Computed values

Compound  Space group  Case  Method  Remark  Smallest-magnitude principal value of the ⁹¹Zr hyperfine tensor [MHz]  Intermediate-magnitude principal value of the ⁹¹Zr hyperfine tensor [MHz]  Largest-magnitude principal value of the ⁹¹Zr hyperfine tensor [MHz]
baddeleyite (zirconia)  -  (C_O + Si_Zr) complex, charge +3, spin 1/2, on the O site with 3 Zr at a mean 2.09 Å, about C1 symmetry, nucleus: Zr with 6 O at 2.02 to 2.26 Å and 1 C at 2.73 Å, 2.73 Å from the atom with the most spin  hybrid DFT (HSE06)  the isotropic part is numerically unsure by about 3 MHz; the isotropic part lacks core polarization  3.98  18.5  22.2
ordered Hf0.5Zr0.5O2  No. 7  (W_Hf + V_Hf) complex, polar orthorhombic phase, Hf and Zr in alternate (001) planes, charge -1, spin 1/2, about C1 symmetry, nucleus: Zr with 7 O at 2.03 to 2.30 Å, 4.17 Å from the atom with the most spin  hybrid DFT (HSE06)  this charge is never the stable one; the isotropic part is numerically unsure by about 3 MHz; the isotropic part lacks core polarization  -12.1  -12.3  -20.6
hexagonal lanthanum oxide  -  (N_O + Zr_La) complex, charge +1, spin 1/2, on the O site with 6 La at a mean 2.73 Å, about C1 symmetry, nucleus: Zr with 5 O at 2.05 to 2.22 Å and 1 N at 2.34 Å, part of the defect, 2.34 Å from the atom with the most spin  hybrid DFT (HSE06)  this charge is never the stable one; the isotropic part is numerically unsure by about 3 MHz; the isotropic part lacks core polarization  7.72  8.86  9.85
zirconium silicate (ZrSiO4)  No. 141  (F_O + V_O) complex, charge 0, spin 1/2, about Cs symmetry, nucleus: Zr with 6 O at 2.11 to 2.27 Å and 1 F at 2.28 Å, 3.07 Å from the atom with the most spin  hybrid DFT (HSE06)  hardly checked against measurements for such a metal; this charge is never the stable one; much of the isotropic part may be the PAW potential's error; the isotropic part is numerically unsure by about 3 MHz; the orbital term is left out, and may be large; the isotropic part lacks core polarization  -36.6  -39.2  -73.6